Compound	System	Method	Remark	Activation energy barrier relative to an intermediate state [eV]	Transition-state energy relative to the separated reactants [eV]	ΔE‡_rev (from an intermediate) [eV]	Overall ΔE‡ including the desorption step (greatest rise from any state to any that follows it) [eV]
α-cristobalite SiO$_2$(101) surface with 4.9 single silanol groups/nm²	reaction O-H* + SiH2(NMe2)2 → O-SiH2(NMe2)* + HNMe2 (first ligand exchange), cell area 1.63 nm²	HSE06-D3(BJ)//r2SCAN+rVV10 with a CCSD(T) cluster correction	r2SCAN+rVV10 missed its lab check on barriers; other bonds change too; the saddle may be that of another motion	0.59	-0.64	1.35	1.00